Computed values

Task: estimate the r²SCAN result for Rb3Ba4AgHf2Zr2Nb4O24 (Cmm2).
Answer: bulk modulus B0 171 GPa

Q: What does r²SCAN give for LaY₂Pt₃Sb₃ (P3m1, trigonal)?
A: The bulk modulus B0 is 99 GPa.